DFT results

When substitutional hafnium on the gallium site (Hf$_{\mathrm{Ga}}$) in As1 Ga1 (total magnetic moment 0 μB for q = +1 and 1 μB for q = 0) is calculated with r2SCAN (remark: one charge would lose its carrier to a band; such values missed their lab check), the relaxation energy (charge +1, from the geometry of charge 0) is 0.07 eV, the Huang Rhys factor (charge +1, from the geometry of charge 0) is 3.8, the effective phonon energy (charge +1, along the +1/0 configuration coordinate) is 16 meV, the relaxation energy (charge 0, from the geometry of charge +1) is 0.07 eV, the Huang Rhys factor (charge 0, from the geometry of charge +1) is 3.7 and the effective phonon energy (charge 0, along the +1/0 configuration coordinate) is 17 meV.

When substitutional niobium on the silicon site (Nb$_{\mathrm{Si}}$) in alpha-quartz SiO$_2$ (space group P3$_2$21) (total magnetic moment 2 μB for q = -1 and 1 μB for q = -2) is calculated with HSE06 (remark: a lower electronic state was found; such values missed their lab check), the relaxation energy (charge -1, from the geometry of charge -2) is 3.50 eV.

When substitutional phosphorus on the oxygen site (P$_{\mathrm{O}}$) in Mg1 O1 (total magnetic moment 0 μB for q = +5 and 1 μB for q = +4) is calculated with DD-r2SCAN (remark: it has rearranged away from the named sites; one charge is never the lowest (negative U); an unsure charge correction; such values missed their lab check), the relaxation energy (charge +5, from the geometry of charge +4) is 3.52 eV and the relaxation energy (charge +4, from the geometry of charge +5) is 2.24 eV.

When interstitial Mo in monoclinic HfO2 (space group P21/c) (net spin 1 μB at charge -1 and 0 μB at charge -2) is calculated with DD-r2SCAN (remark: such values missed their lab check), the relaxation energy (charge -1, from the geometry of charge -2) is 0.96 eV, the Huang Rhys factor (charge -1, from the geometry of charge -2) is 39, the effective phonon energy (charge -1, along the -1/-2 configuration coordinate) is 19 meV, the relaxation energy (charge -2, from the geometry of charge -1) is 0.89 eV, the Huang Rhys factor (charge -2, from the geometry of charge -1) is 35 and the effective phonon energy (charge -2, along the -1/-2 configuration coordinate) is 19 meV.

When a pair made of a silicon-site vacancy and a carbon-site vacancy (V$_{\mathrm{Si}}$–V$_{\mathrm{C}}$) in 4H-SiC (space group P6$_3$mc) (hk configuration, C(h) and Si(k) sites, total magnetic moment 0 μ_B for q = -2 and 1 μ_B for q = -3) is calculated with r2SCAN (remark: one charge would lose its carrier to a band; such values missed their lab check), the relaxation energy (charge -2, from the geometry of charge -3) is 0.42 eV, the Huang Rhys factor (charge -2, from the geometry of charge -3) is 10, the effective phonon energy (charge -2, along the -2/-3 configuration coordinate) is 36 meV, the relaxation energy (charge -3, from the geometry of charge -2) is 0.43 eV, the Huang Rhys factor (charge -3, from the geometry of charge -2) is 10 and the effective phonon energy (charge -3, along the -2/-3 configuration coordinate) is 37 meV.

We ran HSE06 on Se on N's site in beta-Si3N4 (space group P63/m) (on the N site with 3 Si neighbours at a mean 1.73 Å, net spin 1 μB at charge 0 and 0 μB at charge -1) (remark: one charge is never the lowest (negative U); such values missed their lab check) and found that its relaxation energy (charge 0, from the geometry of charge -1) is 1.26 eV, its Huang Rhys factor (charge 0, from the geometry of charge -1) is 27, its effective phonon energy (charge 0, along the 0/-1 configuration coordinate) is 41 meV, its relaxation energy (charge -1, from the geometry of charge 0) is 1.38 eV, its Huang Rhys factor (charge -1, from the geometry of charge 0) is 27 and its effective phonon energy (charge -1, along the 0/-1 configuration coordinate) is 46 meV.

We ran HSE06 on interstitial cobalt (Co$_{\mathrm{i}}$) in Ga1 N1 (total magnetic moment 3 μB for q = +2 and 2 μB for q = +1) (remark: such values missed their lab check) and found that its relaxation energy (charge +2, from the geometry of charge +1) is 0.61 eV, its Huang Rhys factor (charge +2, from the geometry of charge +1) is 12, its effective phonon energy (charge +2, along the +2/+1 configuration coordinate) is 43 meV, its relaxation energy (charge +1, from the geometry of charge +2) is 0.61 eV, its Huang Rhys factor (charge +1, from the geometry of charge +2) is 12 and its effective phonon energy (charge +1, along the +2/+1 configuration coordinate) is 43 meV.

When substitutional zinc on the aluminum site (Zn$_{\mathrm{Al}}$) in Al1 N1 (total magnetic moment 2 μB for q = +1 and 1 μB for q = 0) is calculated with HSE06 (remark: such values missed their lab check), the relaxation energy (charge +1, from the geometry of charge 0) is 0.47 eV, the Huang Rhys factor (charge +1, from the geometry of charge 0) is 9.0, the effective phonon energy (charge +1, along the +1/0 configuration coordinate) is 38 meV, the relaxation energy (charge 0, from the geometry of charge +1) is 0.58 eV, the Huang Rhys factor (charge 0, from the geometry of charge +1) is 9.8 and the effective phonon energy (charge 0, along the +1/0 configuration coordinate) is 48 meV.

When a vacancy of Si in diamond cubic Si (space group Fd-3m) (net spin 0 μB at charge 0 and 1 μB at charge -1) is calculated with HISS (remark: the spin is unsure; a lower electronic state was found; such values missed their lab check), the relaxation energy (charge 0, from the geometry of charge -1) is 0.20 eV, the Huang Rhys factor (charge 0, from the geometry of charge -1) is 14, the effective phonon energy (charge 0, along the 0/-1 configuration coordinate) is 14 meV, the relaxation energy (charge -1, from the geometry of charge 0) is 0.26 eV, the Huang Rhys factor (charge -1, from the geometry of charge 0) is 16 and the effective phonon energy (charge -1, along the 0/-1 configuration coordinate) is 16 meV.

When interstitial Au in α-Al2O3 (space group R-3c) (net spin 0 μB at charge +1 and 1 μB at charge 0, in a metastable form at charge 0) is calculated with r2SCAN (remark: one charge is never the lowest (negative U); it has rearranged away from the named sites; from an extrapolated curve; such values missed their lab check), the relaxation energy (charge 0, from the geometry of charge +1) is 1.46 eV and the Huang Rhys factor (charge 0, from the geometry of charge +1) is 42.

We ran HISS on substitutional ruthenium on the zirconium site (Ru$_{\mathrm{Zr}}$) in monoclinic ZrO$_2$ (space group P2$_1$/c) (total magnetic moment 0 μB for q = -2 and 1 μB for q = -3) (remark: a lower electronic state was found; one charge is never the lowest (negative U); such values missed their lab check) and found that its relaxation energy (charge -2, from the geometry of charge -3) is 2.62 eV.

We ran HSE06 on substitutional tin on the silicon site (Sn$_{\mathrm{Si}}$) in sinoite (Si$_2$N$_2$O) (total magnetic moment 0 μB for q = 0 and 1 μB for q = -1) (remark: one charge is never the lowest (negative U); such values missed their lab check) and found that its relaxation energy (charge 0, from the geometry of charge -1) is 1.79 eV, its Huang Rhys factor (charge 0, from the geometry of charge -1) is 65, its effective phonon energy (charge 0, along the 0/-1 configuration coordinate) is 25 meV, its relaxation energy (charge -1, from the geometry of charge 0) is 1.55 eV, its Huang Rhys factor (charge -1, from the geometry of charge 0) is 46 and its effective phonon energy (charge -1, along the 0/-1 configuration coordinate) is 30 meV.

When interstitial cobalt (Co$_{\mathrm{i}}$) in zinc-blende SiGe (space group F$\bar{4}$3m) (ordered alloy, total magnetic moment 2 μB for q = +1 and 3 μB for q = 0) is calculated with r2SCAN (remark: such values missed their lab check), the relaxation energy (charge +1, from the geometry of charge 0) is 0.01 eV, the Huang Rhys factor (charge +1, from the geometry of charge 0) is 0.40, the effective phonon energy (charge +1, along the +1/0 configuration coordinate) is 30 meV, the relaxation energy (charge 0, from the geometry of charge +1) is 0.01 eV, the Huang Rhys factor (charge 0, from the geometry of charge +1) is 0.39 and the effective phonon energy (charge 0, along the +1/0 configuration coordinate) is 29 meV.

When a pair made of a zinc-site vacancy and an oxygen-site vacancy (V$_{\mathrm{Zn}}$–V$_{\mathrm{O}}$) in Ga1 In1 O4 Zn1 (space group P2/m) (ordered-cation cell, O site, neighbours 2 Ga + 2 Zn, d$_{avg}$ = 1.99 Å, M = 0 μB (q = +2), M = 1 μB (q = +1), metastable at q = +1) is calculated with HSE06 (remark: one charge is never the lowest (negative U); such values missed their lab check), the relaxation energy (charge +2, from the geometry of charge +1) is 1.38 eV, the Huang Rhys factor (charge +2, from the geometry of charge +1) is 52, the effective phonon energy (charge +2, along the +2/+1 configuration coordinate) is 23 meV, the effective phonon energy (charge +1, along the +2/+1 configuration coordinate) is 21 meV and the emission width at 0 K (hole capture at charge +1) is 0.51 eV.

When Ru on Ge's site in diamond-cubic Ge (space group Fd-3m) (net spin 0 μB at charge 0 and 1 μB at charge -1) is calculated with HSE06 (remark: such values missed their lab check), the relaxation energy (charge 0, from the geometry of charge -1) is 0.11 eV, the Huang Rhys factor (charge 0, from the geometry of charge -1) is 9.9, the effective phonon energy (charge 0, along the 0/-1 configuration coordinate) is 11 meV, the relaxation energy (charge -1, from the geometry of charge 0) is 0.07 eV, the Huang Rhys factor (charge -1, from the geometry of charge 0) is 5.8 and the effective phonon energy (charge -1, along the 0/-1 configuration coordinate) is 11 meV.

We ran r2SCAN on substitutional nitrogen on the oxygen site (N$_{\mathrm{O}}$) in O1 Zn1 (total magnetic moment 2 μB for q = +3 and 1 μB for q = +2) (remark: one charge is never the lowest (negative U); one charge would lose its carrier to a band; from an extrapolated curve; such values missed their lab check) and found that its relaxation energy (charge +3, from the geometry of charge +2) is 0.83 eV and its Huang Rhys factor (charge +3, from the geometry of charge +2) is 29.

When substitutional zinc on the lanthanum site (Zn$_{\mathrm{La}}$) in A-La$_2$O$_3$ (total magnetic moment 0 μB for q = -1 and 1 μB for q = -2) is calculated with HISS (remark: one charge is never the lowest (negative U); from an extrapolated curve; such values missed their lab check), the relaxation energy (charge -2, from the geometry of charge -1) is 1.42 eV.

We ran DD-r2SCAN on substitutional lithium on the indium site (Li$_{\mathrm{In}}$) in In1 P1 (total magnetic moment 1 μB for q = -1 and 0 μB for q = -2) (remark: from an extrapolated curve; such values missed their lab check) and found that its relaxation energy (charge -1, from the geometry of charge -2) is 0.13 eV and its Huang Rhys factor (charge -1, from the geometry of charge -2) is 14.

We ran r2SCAN on substitutional carbon on the oxygen site (C$_{\mathrm{O}}$) in monoclinic Ga$_2$O$_3$ (3-coordinate O site, mean O–Ga bond length 1.87 Å, spin-only moments 0 μB (charge 0) and 1 μB (charge -1)) (remark: from an extrapolated curve; such values missed their lab check) and found that its relaxation energy (charge -1, from the geometry of charge 0) is 2.31 eV.